α-quartz GeO<sub>2</sub> [P3<sub>1</sub>21], Mg<sub>Ge</sub>, charge +2, spin 2, about C1 symmetry, nucleus: Ge with 4 O at 1.72 to 1.82 Å, 4.24 Å from the atom with the most spin by DD-PBE0 on HSE06 geometries (remark: a lower, rearranged state exists; the ground state is unsure) → ⁷³Ge quadrupolar coupling constant -40.5 MHz, N↑ − N↓ in the atom's Voronoi cell -0.008 electrons